Calculated properties

[r2SCAN meta-GGA] β-Si3N4 (space group P63/m), Mg on Si's site next to Si on N's site, charge +1, Cs symmetry, atom: the defect's Si, with 3 N as neighbours: on-site force constant (stiffest axis, with all other atoms held) = 18.4 eV/Å², on-site force constant (middle axis, with all other atoms held) = 14.8 eV/Å², on-site force constant (softest axis, with all other atoms held) = 6.71 eV/Å²
[r2SCAN meta-GGA] 4H-SiC (space group P63mc), P on C's site next to Sc on Si's site, 4H polytype, charge +1, Cs but nearly C3v symmetry, atom: the defect's P, with 3 Si and 1 Sc as neighbours: on-site force constant (stiffest axis, with all other atoms held) = 24.1 eV/Å², on-site force constant (middle axis, with all other atoms held) = 23.2 eV/Å², on-site force constant (softest axis, with all other atoms held) = 21.6 eV/Å²
[r2SCAN meta-GGA] α-Al2O3 (space group R-3c), C on Al's site next to C on Al's site, charge +2, Ci symmetry, atom: the other of the defect's two C, with 3 O as neighbours: on-site force constant (stiffest axis, with all other atoms held) = 74.2 eV/Å², on-site force constant (middle axis, with all other atoms held) = 60.7 eV/Å², on-site force constant (softest axis, with all other atoms held) = 23.7 eV/Å²
[r2SCAN meta-GGA] diamond cubic silicon (space group Fd-3m), complex of interstitial F and interstitial C (Fᵢ–Cᵢ), charge -1, Cs symmetry, atom: the defect's F, with 1 Si as neighbours (remark: further local modes may be missing): on-site force constant (stiffest axis, with all other atoms held) = 23.1 eV/Å², on-site force constant (middle axis, with all other atoms held) = 5.28 eV/Å², on-site force constant (softest axis, with all other atoms held) = 3.96 eV/Å²
[r2SCAN meta-GGA] monoclinic gallium oxide, complex of interstitial H and C on the O site (Hᵢ–C_O), charge +3, at a 3-fold site of O, C1 but nearly Cs symmetry, atom: the defect's C, with 1 H, 2 O and 1 Ga as neighbours: on-site force constant (stiffest axis, with all other atoms held) = 53.5 eV/Å², on-site force constant (middle axis, with all other atoms held) = 33.3 eV/Å², on-site force constant (softest axis, with all other atoms held) = 21.4 eV/Å²
[r2SCAN meta-GGA] alpha-quartz SiO2 (space group P3221), Ge on Si's site next to P on Si's site, charge +1, C1 symmetry, atom: the defect's P, with 4 O as neighbours: on-site force constant (stiffest axis, with all other atoms held) = 69.0 eV/Å², on-site force constant (middle axis, with all other atoms held) = 65.6 eV/Å², on-site force constant (softest axis, with all other atoms held) = 63.0 eV/Å²
[r2SCAN meta-GGA] monoclinic hafnium oxide, complex of an O monovacancy and C on the O site (V_O–C_O), charge +4, at a 4-fold site of O and a 3-fold site of O, C1 symmetry, atom: the defect's C, with 2 O and 3 Hf as neighbours: on-site force constant (stiffest axis, with all other atoms held) = 31.3 eV/Å², on-site force constant (middle axis, with all other atoms held) = 10.3 eV/Å², on-site force constant (softest axis, with all other atoms held) = 8.91 eV/Å²
[r2SCAN meta-GGA] hexagonal gallium nitride, complex of F on the N site and B on the Ga site (F_N–B_Ga), charge +2, Cs symmetry, atom: the defect's B, with 3 N as neighbours: on-site force constant (stiffest axis, with all other atoms held) = 26.7 eV/Å², on-site force constant (middle axis, with all other atoms held) = 25.9 eV/Å², on-site force constant (softest axis, with all other atoms held) = 17.7 eV/Å²
[r2SCAN meta-GGA] diamond-cubic germanium, complex of P at a substitutional site and N at a substitutional site (P_Ge–N_Ge), at the measured lattice, charge 0, C3v symmetry, atom: the defect's N, with 3 Ge as neighbours: on-site force constant (stiffest axis, with all other atoms held) = 15.9 eV/Å², on-site force constant (middle axis, with all other atoms held) = 15.8 eV/Å², on-site force constant (softest axis, with all other atoms held) = 2.78 eV/Å²
[r2SCAN meta-GGA] monoclinic ZrO2 (space group P21/c), C on O's site next to C on O's site, charge +2, at a 3-fold site of O, C1 symmetry, atom: one of the defect's two C, with 1 C and 3 Zr as neighbours (remark: the structure may be metastable in r2SCAN): on-site force constant (stiffest axis, with all other atoms held) = 82.1 eV/Å², on-site force constant (middle axis, with all other atoms held) = 9.87 eV/Å², on-site force constant (softest axis, with all other atoms held) = 5.21 eV/Å²
[r2SCAN meta-GGA] sinoite (disilicon dinitride oxide), complex of F on the O site and F on the O site (F_O–F_O), charge 0, C1 symmetry, atom: the defect's F with the shorter distance to its nearest Si, with 1 Si as neighbours: on-site force constant (stiffest axis, with all other atoms held) = 16.3 eV/Å², on-site force constant (middle axis, with all other atoms held) = 5.41 eV/Å², on-site force constant (softest axis, with all other atoms held) = 3.04 eV/Å²
[r2SCAN meta-GGA] bixbyite indium oxide, F on the O site (F_O), charge +1, C1 symmetry, atom: the defect's F, with 4 In and 2 O as neighbours: on-site force constant (stiffest axis, with all other atoms held) = 9.48 eV/Å², on-site force constant (middle axis, with all other atoms held) = 4.62 eV/Å², on-site force constant (softest axis, with all other atoms held) = 3.72 eV/Å²